* wurtzite AlN with Si on 12.5% of the cation sites and compensating vacancies on 4.17% of the cation sites, stress-free, one quasi-random Al40Si6N48 cell: r2SCAN+rVV10 mean BEC of Al perpendicular to c 2.56 e, mean Z*∥(Al), parallel to c 2.71 e, mean BEC of Si perpendicular to c 3.07 e, mean Z*∥(Si), parallel to c 3.17 e, mean BEC of N perpendicular to c -2.51 e, mean Z*∥(N), parallel to c -2.66 e
* α-quartz SiO2, As–Ga complex (As_Si–Ga_Si), charge 0, atom: Ga with 4 O at 1.79 to 1.89 Å, part of the defect: r2SCAN ground-state q_Bader(Ga) 2.00 e
* uncovered (111) face of iridium, Cl atom (in Cl5W; bonded to W, and to Ir of the surface; one of 4 alike) of reacted WCl6 (split into Cl5W (on Ir) and Cl (on Ir)), surface concentration Γ = 0.98 nm⁻²: RPBE ΔSCF on r2SCAN+rVV10 geometries (remark: its lab check passed, but had no case like this; other products may be lower) Cl 2p3/2 core-level binding energy (CLBE, Fermi-level reference, aligned to one measured peak) 198.32 eV
* the reaction CH3N* → CH3* + N* on Si-terminated C49-TiSi2(021) (axes a < c < b): optB88-vdW//rev-vdW-DF2 (remark: the same calculation in rev-vdW-DF2 missed its lab check) ETS − EIS, with the adsorbed reactant as initial state 1.83 eV
* an isolated pair of neutral Cl and Cs atoms, lowest electronic state found, spin-unrestricted: scalar-relativistic LDA (remark: unlike r2SCAN's) net number of unpaired electrons at 1.3 Å 0.00
* dissociation of adsorbed C2H6 into 2 adsorbed CH3 on Si-terminated IrSi(011) (lattice parameters b < a < c): RPBE//rev-vdW-DF2 (remark: not checked against measurements) reaction energy with each species adsorbed separately -0.84 eV
* third intermediate in the aqueous cleavage of the Si-Si bond of SiH3-SiH3 (a cluster model of silicon) by water (helped by ethylenediamine), 3 further explicit waters, etchant at 1 mol/L, associative path; at this point: with the bond broken and a new group on the center: B3LYP-D4/C-PCM d(Si–Si) for the bond to the leaving group 7.741 angstrom, length of the new Si-O bond 1.613 angstrom, angle between the newly bound group and the leaving group at the reaction center 6 deg
* RuO(CH2CHCHCH2)(ads) → RuO(ads) + CH2CHCHCH2(ads) on Ru(10-15): harmonic transition-state theory on r2SCAN+rVV10//rev-vdW-DF2 (remark: the same calculation in rev-vdW-DF2 missed its lab check on barriers; the path may not begin at the reactant's pose; no saddle, as the path falls straight to the products) 300 °C reverse rate constant per site at unit coverages, log10(k/s⁻¹) 5.1